First-principles data

| Crystal | Space group | Case | Theory | Remark | Surface energy [J/m²] |
|---|---|---|---|---|---|
| Ta5Co | Cmmm | (010) surface, 19.9 Å film | r²SCAN | - | 2.68 |
| tetragonal Sr4Zn(1 0 1) | I4/m | 14.9-Å-thick slab | GGA-PBEsol | - | 0.57 |
| hexagonal As2CoMo(10-10) | P63/mmc | 8.9-Å-thick slab | GGA-PBEsol | - | 1.81 |
| Mg2NiSi | P63/mmc | (11-20) surface, 6.1 Å film | HSE | doubtful: it includes the strain energy of another functional's geometry | 1.18 |